Al2AsBi (I-42d, no. 122) | BEEF-vdW (remark: doubtful: it includes the strain energy of another functional's geometry) | energy of formation: -0.15 eV/atom
Y6As5S (C2/m, no. 12) | LDA (remark: doubtful: it includes the strain energy of another functional's geometry) | energy of formation: -1.81 eV/atom
SrLi2Ni (Cmcm, no. 63) | PBEsol | energy of formation: 0.09 eV/atom
Pb3BiO6 (R-3) | r2SCAN | energy of formation: -1.11 eV/atom
Ir2Si (P-62m, no. 189) | r2SCAN | energy of formation: -0.35 eV/atom
ZrTi7S8 (P-6m2, no. 187) | PBEsol | energy of formation: -1.66 eV/atom
NdTe3 (Cmcm, no. 63) | rev-vdW-DF2 | energy of formation: -1.02 eV/atom
KAgPtF6 (P312, no. 149) | r2SCAN | energy of formation: -1.88 eV/atom